DFT results

r2SCAN meta-GGA run on tetragonal Ca2Ge4NiRh3 [P-4m2] finished: resistivity times mean free path along worst axis = 42.9 ×10⁻¹⁶ Ω m²
r2SCAN meta-GGA run on Nb2WRh [P4/mmm] finished: resistivity times mean free path along worst axis = 9.74 ×10⁻¹⁶ Ω m²
r2SCAN meta-GGA run on Rh2RuO6 [P42/mnm] finished: resistivity times mean free path along worst axis = 31.9 ×10⁻¹⁶ Ω m², spin polarisation of current = -64 %
r2SCAN meta-GGA run on orthorhombic PtRhRu2 [Pmma] finished: resistivity times mean free path along worst axis = 6.83 ×10⁻¹⁶ Ω m²
r2SCAN meta-GGA run on trigonal Ag4Ca2In3 [P-3m1] finished: resistivity times mean free path along worst axis = 25.4 ×10⁻¹⁶ Ω m²
r2SCAN meta-GGA run on tetragonal Cu2NiPt3 [P4/mmm] finished: resistivity times mean free path along worst axis = 20.3 ×10⁻¹⁶ Ω m²
r²SCAN+rVV10 run on tetragonal BiP2Sr4 [I-42d] finished: resistivity times mean free path along worst axis = 40.8 ×10⁻¹⁶ Ω m²
r2SCAN meta-GGA run on orthorhombic AgAu5Mg2 [Pbam] finished: resistivity times mean free path along worst axis = 11.1 ×10⁻¹⁶ Ω m²
r²SCAN+rVV10 run on orthorhombic AsY2 [Cmcm] finished: resistivity times mean free path along worst axis = 34.6 ×10⁻¹⁶ Ω m², spin polarisation of current = 44 %
r2SCAN meta-GGA run on BaAg4Zn2 [I4/mmm] finished: resistivity times mean free path along worst axis = 20.6 ×10⁻¹⁶ Ω m²
r2SCAN meta-GGA run on rhombohedral BaGaIrNi [R3m] finished: resistivity times mean free path along worst axis = 108 ×10⁻¹⁶ Ω m²
r2SCAN meta-GGA run on monoclinic Ti5Zn2 [C2/m] finished: resistivity times mean free path along worst axis = 32.9 ×10⁻¹⁶ Ω m², spin polarisation of current = 13 %
r2SCAN meta-GGA run on orthorhombic Au10LaPt2 [Fmmm] finished: resistivity times mean free path along worst axis = 25.7 ×10⁻¹⁶ Ω m²
r2SCAN meta-GGA run on trigonal In3O2Sc9 [P-3m1] finished: resistivity times mean free path along worst axis = 44.2 ×10⁻¹⁶ Ω m², spin polarisation of current = 16 %
r2SCAN meta-GGA run on tetragonal In2Rh5Zr [I4/mmm] finished: resistivity times mean free path along worst axis = 46.9 ×10⁻¹⁶ Ω m²
r2SCAN meta-GGA run on tetragonal CoFe2P [I-4] finished: resistivity times mean free path along worst axis = 34.8 ×10⁻¹⁶ Ω m², spin polarisation of current = 73 %
r2SCAN meta-GGA run on monoclinic Nb2Pd8Ti [C2/m] finished: resistivity times mean free path along worst axis = 28.2 ×10⁻¹⁶ Ω m²
r²SCAN+rVV10 run on CsReCl6 [C2/c] finished: resistivity times mean free path along worst axis = 315 ×10⁻¹⁶ Ω m², spin polarisation of current = 100 %
r2SCAN meta-GGA run on Y4Pd3Zn [Pmm2] finished: resistivity times mean free path along worst axis = 39.5 ×10⁻¹⁶ Ω m²
r2SCAN meta-GGA run on orthorhombic AuCrSe3Sn [Cmcm] finished: resistivity times mean free path along worst axis = 156 ×10⁻¹⁶ Ω m², spin polarisation of current = 82 %
r2SCAN meta-GGA run on Rh2Pd3Pt2 [P-1] finished: resistivity times mean free path along worst axis = 8.95 ×10⁻¹⁶ Ω m², spin polarisation of current = -14 %
r2SCAN meta-GGA run on orthorhombic Ga3SnY2 [Pmm2] finished: resistivity times mean free path along worst axis = 25.1 ×10⁻¹⁶ Ω m²
r2SCAN meta-GGA run on monoclinic NiPtY2 [P21/m] finished: resistivity times mean free path along worst axis = 24.4 ×10⁻¹⁶ Ω m²
r2SCAN meta-GGA run on Li3ScCd4 [P4/mmm] finished: resistivity times mean free path along worst axis = 13.0 ×10⁻¹⁶ Ω m², spin polarisation of current = -11 %